[B3LYP-D4/C-PCM] second transition state of water-phase Y-O scission in the Y silicate model Y(OH)2(H2O)-OSi(OH)3 by HF, 3 further explicit waters, etchant at 1 mol/L, a path on which the metal first binds the new group; at this point: Y-O breaks: interatomic distance r(Y-O) for the bond to the departing group = 3.193 Å, unsigned wavenumber of the imaginary mode = 87 cm^-1